Q: What does LAK on r2SCAN geometries give for a Zn atom (bonded to 4 O; 3.62 Å from the defect) at interstitial H (charge -1; as a hydroxyl; nearest metals Ga at 2.4 Å, In at 2.5 Å, Zn at 2.6 Å, In at 2.7 Å and Zn at 2.7 Å) in amorphous InGaZnO4 cooled from the melt at 270 K/ps (remark: such values missed their lab check; a learned potential made the glass; it may ionize in a larger cell; metals trap two of the electrons, and in HSE06 such forms are almost never as stable as charge +1; includes a lasting rearrangement of the glass)?
A: The quadrupole coupling C_Q of ⁶⁷Zn is -24.2 MHz.